DFT results

DFT (r2SCAN) predicts that NbAu (P4/mmm) (biaxially strained by +2% in the (001) plane) has a density of states within about 0.2 eV of the Fermi energy of 0.695 states/eV per atom, a Fermi-surface average of v_F of 5.749 10⁵ m/s, a strain-induced change in total energy of 9.332 meV atom⁻¹ and a mean biaxial stress (tension positive) of 4.541 GPa.